Task: estimate the HSEsol result for elpasolite K2LiAlH6 (under biaxial strain of -0.8% in the (001) plane).
Answer: calculated bandgap 3.35 eV